Q: What does DFT-PBEsol give for Al$_2$Au (Fm-3m) (fluorite-type structure, in shear on (111) along [11-2], other stresses relaxed) (remark: the same calculation in r2SCAN missed its lab check; in r2SCAN an instability sets in before the peak)?
A: The ideal shear strength (first maximum of the true stress) is 9.44 GPa.

Task: estimate the DFT-r2SCAN result for IrO2 (P42/mnm) (rutile-type structure, in shear on (001) along [010], other stresses relaxed) (remark: this method missed its lab check; run without spin, though a magnetic state lies lower at the highest stress).
Answer: ideal shear strength (first maximum of the true stress) 38.7 GPa and theoretical shear strength normalised by the shear modulus 0.331

Task: estimate the RPBE result for ZrO2 (Pca21) (polar orthorhombic structure, axes b < c < a, in shear on (001) along [100], other stresses relaxed) (remark: the same calculation in r2SCAN missed its lab check; the functionals may not fail in the same way).
Answer: ideal shear strength (first maximum of the true stress) 1.21 GPa